formula; symmetry; theory; formation energy [eV/atom]
cubic PmRhTe; F-43m; r²SCAN; -1.25